Computed values

Compound  System  Functional  Remark  Fermi contact hyperfine constant for ¹¹⁵In, mean of 18 cases where the site is In [MHz]  Minimum isotropic ¹¹⁵In hyperfine coupling constant among 18 sites where that atom is In [MHz]  ¹¹⁵In contact hyperfine constant (max over sites where that atom is In, N = 18) [MHz]  1σ scatter of the indium-115 isotropic hyperfine interaction over 18 sites where that metal is In [MHz]  Isotropic ¹¹⁵In hyperfine coupling, mean over the 10 sites where it's bonded to 3 O [MHz]  Isotropic ¹¹⁵In hyperfine coupling, mean over the 4 sites where it's bonded to 4 O [MHz]
InGaZnO₄ in a low-density amorphous state at 4.75 g/cm³  metal with the most spin at an O vacancy holding one H (charge 0; with one electron trapped on metals)  HSE06 on r2SCAN geometries  not checked against measurements; a learned potential made the glass; this method's Ga and In couplings were 30 to 70% too small in two measured radicals; the isotropic part lacks core polarization; such forms are almost never the stable ones; some sites may ionize in a larger cell; some sites have a separate and much higher structure than the next lower charge's  6136  2758  8192  1570  6958  5910